At the r2SCAN level, a defect pair of an Y-on-Zr substitution and H at an interstitial site in ZrHfO₄ (Pc, #7) (ordered arrangement of the alloy atoms) shows a binding energy for (Y(Zr)–Hᵢ)• formed from Y(Zr)× + Hᵢ• (energy released on pairing) of 0.08 eV, a binding energy for (Y(Zr)–Hᵢ)× formed from Y(Zr)′ + Hᵢ• (energy released on pairing) of 0.20 eV and a binding energy for (Y(Zr)–Hᵢ)′′ formed from Y(Zr)′ + Hᵢ′ (energy released on pairing) of 0.17 eV.

According to r2SCAN, a chemically disordered alloy of Ca₂Ge₀.₈₇₅Si₀.₁₂₅O₄ (Pnma, #62) has an energy of mixing of 0.7 meV atom⁻¹, an Ω (regular solution model) of 0.043 eV per shared site, a density of 3.49 g/cm3 and a relative volume of mixing ΔV_mix/V_Vegard of 0.0 %.

At the r2SCAN level, the Cu₃CaO₄ (111) surface (Pm-3n, #223) (terminated by a half-occupied layer of Ca, with Cu₃O₄ beneath, from the bulk band edges) shows an E_vac − E_VBM of 4.4 eV.

According to r2SCAN with HSE06 band edges, a Ce-on-Sc substitution in ReO3-type ScF₃ has a number of unpaired spins in charge state +1 of 0.00 and a number of unpaired spins in charge state 0 of 1.

According to r2SCAN with HSE06 band edges, P on S's site in IrSiS (P21/c) (in the growth that favours it most) has a formation energy at the VBM for charge state 0 of 1.98 eV and a formation energy at the VBM for charge state -1 of 2.19 eV.

At the HSE06 level, the (11-1) surface of Ba2Pd(PO4)2 (C2/m) (ending in O over P, O, O, O and Ba, from the bulk band edges) shows an electron affinity χ of 5.7 eV.

At the r2SCAN level, the Ti₃PbO₇ (101) surface (P2₁/m, #11) (O-terminated, with Ti beneath) shows a surface energy of 0.7 J m-2.

According to HSE06, the (110) surface of ZnInCrS4 (Imma) (ending in half a plane of Zn over S, from the bulk band edges) has an E_vac − E_VBM of 6.6 eV.